compound, symmetry, system, method, density of electronic states g(E) within roughly 0.4 eV on either side of the Fermi level [states/eV per atom]
rhombohedral InGaAsSb, "R3m, rhombohedral", "tin dopant on an antimony site (Sn_Sb), 1 in 7", GGA-PBEsol, 0.177
rhombohedral Ti₄C₃N, "R-3m, rhombohedral", "neutral titanium monovacancy (V_Ti) (next to 3 C and 3 N), 32-atom cell", GGA-PBE, 0.219
In2GaAl3As6, C2/m, "neutral Al vacancy (site 2 of 2), 36-atom cell", PBE+D4, 0.271
monoclinic ordered Ta₀.₇₅Nb₀.₂₅S₂, "Cm, monoclinic", "neutral tantalum monovacancy (V_Ta) (site 1 of 2), 24-atom cell", LDA, 0.598